{"formula": "FeNbTi3", "sg": "C2/m, monoclinic", "case": "under 6 GPa", "xc": "r²SCAN", "DOS within ~0.2 eV of E_F [states/eV per atom]": 0.921}